TiTaC₂ [P4/mmm], under uniaxial strain of +2% in the [100] direction, other dimensions fixed; WC; density of states within about 0.2 eV of the Fermi level: 0.303 states/eV per atom; mean Fermi velocity: 6.772 10⁵ m/s
Ge₂Ga₂Te₅ [P3̄m1], fixed Ge₂Sb₂Te₅ cell; rVV10 (remark: doubtful); density of states within about 0.2 eV of the Fermi level: 0.431 states/eV per atom